Task: estimate the GGA-PBEsol result for Ga4NP2As (Pmm2) (on the lattice of Ga4NP2Sb).
Answer: lowest optical phonon at the zone centre (negative if imaginary) 69.74 cm⁻¹

Task: estimate the Stillinger-Weber (force field) result for Cd2Hg2ZnS5 (I-4m2, no. 119) (-0.5% equibiaxial strain in (001)).
Answer: lowest optical phonon at the zone centre (negative if imaginary) 41.45 cm⁻¹

Q: What does PET-OMat-S (machine-learned potential) give for RuAl5 (P-3m1, no. 164)?
A: The lowest optical phonon at the zone centre (negative if imaginary) is 60.76 cm⁻¹.

Q: What does GGA-PBEsol give for NbRhPtCu (I-4m2, no. 119)?
A: The lowest optical phonon at the zone centre (negative if imaginary) is 147.8 cm⁻¹, the resistivity from phonons at 300 K (in the basal plane) is 11.61 μΩ cm, the resistivity from phonons at 300 K (along c) is 6.850 μΩ cm, the electron-phonon coupling constant λ is 0.213 and the electrons' mean free path at 300 K is 12.15 nm.

Task: estimate the r2SCAN meta-GGA result for Sr2Bi2O7 (Imma, no. 74).
Answer: lowest optical phonon at the zone centre (negative if imaginary) 57.52 cm⁻¹

Task: estimate the GGA-PBEsol result for LiCu2N2 (I4/mmm).
Answer: lowest optical phonon at the zone centre (negative if imaginary) -31.00 cm⁻¹

Q: What does GGA-PBEsol give for SrCa2NP (P4/mmm)?
A: The lowest optical phonon at the zone centre (negative if imaginary) is -67.38 cm⁻¹.

Task: estimate the rVV10 result for HfTi4S10 (C2/m, no. 12) (+1.6% equibiaxial strain in (001)).
Answer: lowest optical phonon at the zone centre (negative if imaginary) -80.88 cm⁻¹

Task: estimate the GGA-PBEsol result for Zn2PBr (P-4m2, no. 115).
Answer: lowest optical phonon at the zone centre (negative if imaginary) 77.41 cm⁻¹, mean electronic relative permittivity 6.861, mean lattice thermal conductivity at 300 K 2.515 W/(m K), lattice thermal conductivity across the c axis at 300 K 2.984 W/(m K), lattice thermal conductivity along the c axis at 300 K 1.578 W/(m K) and mean lattice thermal conductivity at 300 K with a single isotope of each element 2.550 W/(m K)

Task: estimate the r2SCAN meta-GGA result for Rb2PdF3Cl (Amm2, no. 38) (shear strain of +4.5% between the [001] and [010] directions).
Answer: lowest optical phonon at the zone centre (negative if imaginary) 67.07 cm⁻¹

Q: What does PET-OMat-S+D3(BJ) (machine-learned potential) give for Cd4HgS3Se2 (Imm2, no. 44)?
A: The lowest optical phonon at the zone centre (negative if imaginary) is 25.70 cm⁻¹, the mean lattice thermal conductivity at 300 K is 1.863 W/(m K) and the mean lattice thermal conductivity at 300 K with a single isotope of each element is 1.879 W/(m K).

Q: What does r2SCAN meta-GGA give for Si5CGe4 (I-4m2, no. 119) (shear strain of +1.2% between the [110] and [001] directions)?
A: The lowest optical phonon at the zone centre (negative if imaginary) is 84.81 cm⁻¹.

Task: estimate the GGA-PBEsol result for SrAg2Se2 (P-3m1, no. 164).
Answer: lowest optical phonon at the zone centre (negative if imaginary) 50.04 cm⁻¹

Task: estimate the optB88-vdW result for Ag2Te2Se (C2/m, no. 12).
Answer: lowest optical phonon at the zone centre (negative if imaginary) 41.74 cm⁻¹

Q: What does GGA-PBEsol give for ZrZnPb2 (P4/mmm, no. 123) (under an applied pressure of 1.5 GPa)?
A: The lowest optical phonon at the zone centre (negative if imaginary) is 57.38 cm⁻¹.

Q: What does HSE06+D3(BJ) give for W3MoS5Se3 (P3m1, no. 156) (+0.8% uniaxial deformation along [11-20])?
A: The lowest optical phonon at the zone centre (negative if imaginary) is 22.39 cm⁻¹.

Q: What does r2SCAN meta-GGA give for BaGa2Se4 (I4/m)?
A: The lowest optical phonon at the zone centre (negative if imaginary) is -52.87 cm⁻¹.

Q: What does PET-MAD-S 1.6 (machine-learned potential) give for Zr2AgAl (I4/mmm)?
A: The lowest optical phonon at the zone centre (negative if imaginary) is 119.0 cm⁻¹.

Q: What does HSE06 hybrid DFT give for V3SnN (Pm-3m, no. 221)?
A: The lowest optical phonon at the zone centre (negative if imaginary) is 173.5 cm⁻¹.

Q: What does PET-OMat-S (machine-learned potential) give for Ni3Sn4 (C2/m, no. 12)?
A: The lowest optical phonon at the zone centre (negative if imaginary) is 92.67 cm⁻¹.

Task: estimate the r2SCAN meta-GGA result for LaPdCo4 (Cmmm, no. 65).
Answer: lowest optical phonon at the zone centre (negative if imaginary) -58.32 cm⁻¹

Q: What does r2SCAN meta-GGA give for Na3In2GaO6 (P-31m, no. 162) (+2% strain along the [0001] axis, no transverse cell relaxation)?
A: The lowest optical phonon at the zone centre (negative if imaginary) is 77.87 cm⁻¹, the mean electronic relative permittivity is 3.478, the long-wavelength refractive index (mean over directions) is 1.865 and the birefringence (extraordinary less ordinary index) is -0.191.

Q: What does r²SCAN+rVV10 give for BN (P-6m2, no. 187) (under an applied pressure of 4.5 GPa)?
A: The lowest optical phonon at the zone centre (negative if imaginary) is 79.08 cm⁻¹.

Q: What does DFT-LDA give for Mg4AuCu (I422, no. 97)?
A: The lowest optical phonon at the zone centre (negative if imaginary) is 116.1 cm⁻¹.